Calculated properties

Formula  Symmetry  Case  Theory  Calculated bandgap energy [eV]
Sr2H2O2ClBr  P3m1  -  DSH  7.64
CdLaMgSc  F-43m, cubic  uniaxially strained by +2% along [100]  r2SCAN+D3(BJ)  0.00